According to r2SCAN + SOC, Ni2Se3 (R-3c) has an orbital moments (spins along a, Ni) of 0.027 μB, an orbital moments (spins along a, Se) of -0.002 μB, an orbital moments (spins along [0.50 1 0.16], Ni) of 0.023 μB and an orbital moments (spins along [0.50 1 0.16], Se) of 0.001 μB. According to r2SCAN + SOC, Na3CrH7 (Cm) has an orbital moments (spins along [1 0 0.26], Cr) of -0.012 μB and an orbital moments (spins along b, Cr) of -0.012 μB.